We ran r²SCAN on La2NiCuSn2 (space group P-6m2) (element: Ni) and found that its mean screening shift of the Ni 2p3/2 core level is -0.19 eV. When CaNiBN (space group P4/nmm) (element: Ni) is calculated with r²SCAN, the mean screening shift of the Ni 2p3/2 core level is 0.02 eV. We ran r²SCAN on AlB2-type ThNi2 (element: Ni) and found that its mean screening shift of the Ni 2p3/2 core level is -0.23 eV. When Nb6Ni16Ge7 (space group Fm-3m) (element: Ni) is calculated with r²SCAN, the mean screening shift of the Ni 2p3/2 core level is -0.22 eV.